Simulation summary

Task: estimate the PBEsol result for the open step edge parallel to [11-2] between (111) terraces of Pt [Fm-3m] (Pt atom coordinated by 8 atoms within 3.32 Å, non-reconstructed (132) vicinal with single-height steps separating terraces of width 5.5 Å).
Answer: outward displacement from the bulk position normal to the vicinal surface -0.09 Å, average bond length change relative to bulk -1.5 % and centroid of the occupied d-projected DOS with respect to EF -2.73 eV

Task: estimate the PBEsol result for the step running along [-12-10] that results from misorientation towards (0001) on the (10-11) surface of Co [P63/mmc] (9-fold coordinated Co atom (cutoff 2.92 Å) on the unreconstructed (10-12) vicinal surface, monolayer-high steps, 5.5 Å wide terraces with closely spaced top two planes, edge termination second lowest in PBEsol energy, with 7-fold coordinated Co as its least coordinated atom).
Answer: outward displacement from the bulk position normal to the vicinal surface -0.03 Å, average bond length change relative to bulk -0.9 %, centroid of the occupied d-projected DOS with respect to EF -2.08 eV and atomic moment μat 1.71 μB

Task: estimate the r²SCAN result for the (001) surface of TiSi2 [Cmcm] (C49 structure, axes a < c < b, 17.8 Å slab, relaxed in the 1×1 cell, cut between atomic planes 1.78 Å apart, with Ti and Si outermost on both sides, for the outermost Si atom).
Answer: z − z_bulk (z along the outward surface normal) 0.10 Å, in-plane displacement from the bulk position 0.18 Å, net Bader charge -0.58 e and closest Si–Si separation 2.345 Å

Q: What does r²SCAN give for PtSi (1 0 1) [Pnma] (MnP-type structure (b < a < c), 16.3 Å slab relaxed in a 1×1 cell, cleaved between atomic planes 0.78 Å apart, Si-terminated on both sides, Pt atom 2.22 Å below the outermost atom) (remark: in r2SCAN the structure is unstable, or nearly so, even before it's strained)?
A: The z − z_bulk (z along the outward surface normal) is -0.03 Å, the in-plane displacement from the bulk position is 0.01 Å, the net Bader charge is -1.24 e and the d_min(Pt-Si) is 2.409 Å.